Simulation summary

ordered Hf0.5Zr0.5S2 in #7 by DFT-LDA → electron effective mass 0.85 m₀